amorphous InGaZnO4 quenched at 3 K/ps, O atom (bonded to 2 In and 1 Ga at 1.86 to 2.22 Å), defect-free, quenched sample 4
functional: LAK on r²SCAN geometries
remark: such values missed their lab check; a learned potential made the glass
¹⁷O QCC (C_Q): 5.13 MHz